Simulation summary

| Compound | Symmetry | Case | Functional | Result |
|---|---|---|---|---|
| Ta6NiPt | Pm-3 | - | PBEsol+DMFT | largest long-lived d-shell local moment in the paramagnetic state 0.083 μ_B; largest instantaneous d-shell magnetic moment 1.088 μ_B; mass enhancement m*/m 1.050 |
| AgMnInS3 | P1 | -1% (001) biaxial strain | PBEsol+DMFT | largest long-lived d-shell local moment in the paramagnetic state 4.702 μ_B; largest instantaneous d-shell magnetic moment 4.734 μ_B |